TiSiC2 [P3m1] by DFT-LDA → harmonic average of the effective mass of holes over crystal directions 0.771 mₑ
Ca2BiNbO6 [Pmm2] by rVV10 (remark: doubtful) → harmonic average of the effective mass of holes over crystal directions 1.224 mₑ
SnSi3O8 [P2/m], +0.75% uniaxial strain along [001] by GGA-PBEsol → harmonic average of the effective mass of holes over crystal directions 1.346 mₑ, total energy per atom referenced to zero strain 0.347 meV atom⁻¹, longitudinal stress in uniaxial tension (+) or compression (−) 1.897 GPa
ordered W0.25Mo0.75Te2 [P-6m2, #187], uniaxially strained by +3% along [1-100] by DFT-LDA → harmonic average of the effective mass of holes over crystal directions 1.377 mₑ
InGa2AlO6 [R3] by GGA-PBE (remark: doubtful) → harmonic average of the effective mass of holes over crystal directions 1.671 mₑ
Zn7S4Se3 [R3m, #160] by PBEsol+D3(BJ) → harmonic average of the effective mass of holes over crystal directions 0.388 mₑ
h-boron nitride [P6_3/mmc, #194], under uniaxial strain of +1.6% in the [11-20] direction, other dimensions fixed by SCAN (remark: doubtful) → harmonic average of the effective mass of holes over crystal directions 0.985 mₑ
InGa5N6 [P3m1, #156], (0001) biaxial strain, ε = +1% by r2SCAN meta-GGA → harmonic average of the effective mass of holes over crystal directions 0.596 mₑ, total energy per atom referenced to zero strain 2.849 meV atom⁻¹, average of the two in-plane principal stresses (tension taken as positive) 3.764 GPa